DFT results

DFT-HSE06 run on ZrSnS2Se2 (space group Pm), sheet, 1-layer (remark: doubtful) finished: WF = 6.16 eV
DFT-PBE run on GeSi5N8 (space group Pm), neutral Si vacancy (site 2 of 5), 28-atom cell finished: net spin magnetization integrated over the cell = 3.999 μ_B, maximum local spin moment = 0.642 μ_B
DFT-PBEsol run on Hf3ZrNbC3N2 (space group Imm2) finished: density of states within about 0.4 eV of the Fermi energy = 0.267 states/eV per atom, mixing energy relative to Hf4NbC3N2 and Zr4NbC3N2 in the Imm2 structure = 3.021 meV/atom
DFT-PBE run on 1H-CaAlSi (space group P-6m2), Ge substituting for Si, 1 in 8 finished: density of states within about 0.4 eV of the Fermi energy = 0.356 states/eV per atom